r2SCAN meta-GGA predicts that Ti3NbC4 (Cmmm) has a γ (most stable face and termination, C-rich limit) of 1.54 J m-2 and a WF of the most easily formed facet in its most stable termination at the carbon-rich chemical potential limit of 3.84 eV.

r2SCAN meta-GGA gives V4AlGeC2 (P-6m2) a γ (most stable face and termination, C-rich limit) of 1.45 J m-2 and a WF of the most easily formed facet in its most stable termination at the carbon-rich chemical potential limit of 5.49 eV.

r2SCAN meta-GGA gives tetragonal C2 Hf1 Zr1 (P4/mmm, No. 123) a γ (most stable face and termination, C-rich limit) of 1.68 J m-2 and a WF of the most easily formed facet in its most stable termination at the carbon-rich chemical potential limit of 3.93 eV.

r2SCAN meta-GGA gives rhombohedral C2 Hf3 Zr1 (R-3m, No. 166) a γ (most stable face and termination, C-rich limit) of 1.79 J m-2 and a WF of the most easily formed facet in its most stable termination at the carbon-rich chemical potential limit of 4.58 eV.

r2SCAN meta-GGA predicts that hexagonal chromium gallium carbide (Cr2GaC) (P6_3/mmc, No. 194) has a γ (most stable face and termination, C-rich limit) of 1.87 J m-2 and a WF of the most easily formed facet in its most stable termination at the carbon-rich chemical potential limit of 4.50 eV.

r2SCAN meta-GGA gives Hf2GaC (P63/mmc) a γ (most stable face and termination, C-rich limit) of 1.76 J m-2 and a WF of the most easily formed facet in its most stable termination at the carbon-rich chemical potential limit of 4.46 eV.

r2SCAN meta-GGA predicts that tetragonal C1 La1 Mo2 Si2 (P4/mmm, No. 123) has a γ (most stable face and termination, C-rich limit) of 0.71 J m-2 and a WF of the most easily formed facet in its most stable termination at the carbon-rich chemical potential limit of 2.45 eV.

r2SCAN meta-GGA gives monoclinic C4 Ta2 Ti3 (C2/m, No. 12) a γ (most stable face and termination, C-rich limit) of 2.01 J m-2 and a WF of the most easily formed facet in its most stable termination at the carbon-rich chemical potential limit of 4.01 eV.

r2SCAN meta-GGA predicts that Hf2Al3C4 (P63/mmc) has a γ (most stable face and termination, C-rich limit) of 1.40 J m-2 and a WF of the most easily formed facet in its most stable termination at the carbon-rich chemical potential limit of 4.13 eV.

r2SCAN meta-GGA gives trigonal C2 Ta3 (P-3m1, No. 164) a γ (most stable face and termination, C-rich limit) of 2.47 J m-2 and a WF of the most easily formed facet in its most stable termination at the carbon-rich chemical potential limit of 4.84 eV.

r2SCAN meta-GGA gives orthorhombic C1 Pt1 Ti3 (Cmcm, No. 63) (rich: C) a γ (most stable face and termination, C-rich limit) of 2.10 J m-2 and a WF of the most easily formed facet in its most stable termination at the carbon-rich chemical potential limit of 3.99 eV.

r2SCAN meta-GGA predicts that TaV3C (Pnma) has a γ (most stable face and termination, C-rich limit) of 3.00 J m-2.